HSE predicts that silver on the cadmium site (AgCd) in CdZn2Se3 [I-4m2, tetragonal] (1-in-5 replacement) (remark: doubtful: it includes the strain energy of another functional's geometry) has a ΔE_sub of 2.17 eV.
r²SCAN predicts that a neutral palladium antisite on the hafnium site (PdHf) (site 1 of 3) in Hf5Co4Pd [P4/mmm, tetragonal] (40-atom simulation cell) has an average displacement of first-nearest-neighbor atoms away from the defect site of 0.083 Å and a maximum host-atom displacement Δr_max of 0.228 Å.
BEEF-vdW predicts that Rh3Cu(11-20) [R-3m, rhombohedral] (6.7 Å thin film) (remark: doubtful: it includes the strain energy of another functional's geometry) has a surface energy of 2.18 J/m².
r²SCAN gives Ra2MgF6 [I4/mmm, tetragonal] (remark: doubtful) a mh* (harmonic average over directions) of 3.393 m_e.
N12-SX predicts that AgZnGaSe3(010) [Cm, monoclinic] (10.0 Å thin film) (remark: doubtful: this k-mesh is coarse for a metal) has a valence band maximum below the vacuum level of 5.99 eV.
rev-vdW-DF2 predicts that SiSbSe3 [R-3, rhombohedral] has a mean atomic volume of 26.4 Å^3/atom.
PET-OMat-S (machine-learned potential) predicts that the (10-10) surface of La2Pd3Zn6 [P-62m] (6.6 Å film) has a surface energy of 0.93 J/m².
r²SCAN+rVV10 gives iron on the arsenic site (FeAs) (6-fold site) in monoclinic As2Te3 (1-in-12 replacement) a ΔE_sub of 0.28 eV.
LDA (VWN) gives EuCu2Si2(100) [I4/mmm, tetragonal] (4.0 Å thin film) a D(E) averaged from about 0.2 eV below to about 0.2 eV above EF of 0.930 states/eV per atom, a near-EF spin polarization of 36.01 % and a maximum atom-resolved spin moment of 6.747 μ_B.
r²SCAN predicts that a neutral In-on-Ir antisite (9-fold site) in Ir5In2Sn5 [I4mm] (36-atom cell) has a D(E) averaged from about 0.4 eV below to about 0.4 eV above EF of 0.352 states/eV per atom.
MS0 predicts that a neutral nickel antisite on the silver site (NiAg) in Ni4AgAl5 [P4/mmm, tetragonal] (40-site supercell, all Δμ = 0 relative to the elemental phases) (remark: doubtful: it includes the strain energy of another functional's geometry) has a defect formation energy of -0.44 eV.
MS-B86bl gives platinum on the iridium site (PtIr) in Hf2TaIr [P4/mmm, tetragonal] (1-in-8 replacement) (remark: doubtful: it includes the strain energy of another functional's geometry) a ΔE_sub of -0.36 eV.
HSE gives a neutral Bi vacancy in Sr4Bi2Sb [I-42d] (28-atom cell) a D(E) averaged from about 0.4 eV below to about 0.4 eV above EF of 0.375 states/eV per atom.
vdW-DF-cx gives a neutral iridium vacancy (VIr) in IrB3 [P-6m2, hexagonal] (72-atom host supercell, Ir-rich regime) (remark: doubtful: it includes the strain energy of another functional's geometry) a defect formation energy of 0.26 eV.
r²SCAN predicts that Sr2Pt2In [C2/c] has a theoretical band gap of 0.00 eV.
r²SCAN+rVV10 predicts that TaNi(001) [P4/nmm, tetragonal] (5.8 Å thin film) has a surface energy of 4.00 J/m².
SCAN gives NiSeO4 [Cmcm] a maximum atom-resolved spin moment of 1.710 μ_B.
r²SCAN gives Zn2Al2InMnS8 [C2/m, monoclinic] a mean atomic volume of 18.9 Å^3/atom.
r²SCAN predicts that Ti3AlO(110) [Cmcm, orthorhombic] (8.7 Å thin film) has a surface energy of 2.22 J/m².
GGA-PBEsol gives a neutral Ni-on-Mg antisite in MgNi9Sb2 [P4/mmm] (48-atom cell, from the pure elements) a defect formation energy of 0.87 eV.
rSCAN gives NiAs-type ScTe a D(E) averaged from about 0.4 eV below to about 0.4 eV above EF of 0.782 states/eV per atom.
HSE predicts that Ca2MgRuO6 [C2/m, monoclinic] has a maximum atom-resolved spin moment of 1.228 μ_B.
GGA-PBEsol predicts that rhenium on the strontium site (ReSr) in tetragonal SrHfO3 (1-in-6 replacement) has a unit-cell parameter a of 5.682 Å, a unit-cell edge length c of 8.252 Å and a ΔV_atom/V_atom of -1.351 %.
r²SCAN gives a neutral La vacancy in La2Ir3RhGe4 [P-4m2] (30-atom cell, from the pure elements) a defect formation energy of 4.80 eV.